| Crystal | Space group | System | Theory | r_min(Br–Al), charge state q = +2 [Å] | Displacement of Br from the lattice site in charge state +2 [Å] | r_min(Br–Al), charge state q = 0 [Å] | Displacement of Br from the lattice site in charge state 0 [Å] |
|---|---|---|---|---|---|---|---|
| YAl3N4 | Cm, #8 | bromine atom occupying a nitrogen lattice site, ordered alloy, Wyckoff position 2a, coordinated by 4 Al at an average distance of 2.02 Å | HSE06 hybrid DFT | 2.50 | 0.10 | 2.63 | 0.09 |